Computed values

Within r²SCAN, Y₁₆Mg₃Pd₄Al (R3m) is found to have a number of interstitial electrons per formula unit of 0.57.
Within r²SCAN, PdAu₆Sn (Amm2) is found to have a Pd 4d partial density of states at the Fermi level per eV per Pd atom of 0.36, an Au 5d partial density of states at the Fermi level per eV per Au atom of 0.10, a Sn 5s partial density of states at the Fermi level per eV per Sn atom of 0.16 and a Sn 5p partial density of states at the Fermi level per eV per Sn atom of 0.45.